TiTaRu2 (Cmmm), Mn_Ru center (site 1 of 2), 1 of 12 replaced / r²SCAN / density of states within about 0.4 eV of the Fermi level: 0.821 states/eV per atom
HfSb (P213), Nb_Hf center, 1 of 16 replaced / r²SCAN / density of states within about 0.4 eV of the Fermi level: 0.386 states/eV per atom
Ca3Cu2Al7 (C2/m), Pd substituting for Cu, 1 in 6 / GGA-PBEsol / density of states within about 0.4 eV of the Fermi level: 0.402 states/eV per atom
Co2NiCu (P3m1) / GGA-PBEsol / density of states within about 0.4 eV of the Fermi level: 0.894 states/eV per atom / spin polarisation near the Fermi level: -51.13 % / largest spin moment on one atom: 1.657 μB